Calculated properties

Compound, Space group, Case, Functional, Remark, Total spin-up minus spin-down population of the La atoms [electrons], Total spin-up minus spin-down population of the O atoms [electrons], Total spin-up minus spin-down population of the Zr atoms [electrons]
hexagonal La2O3, P-3m1, "Zr on La's site, charge 0, spin 1/2, about Cs symmetry", PBEsol on HSE06 geometries, this charge is never the stable one, 0.34, 0.41, 0.25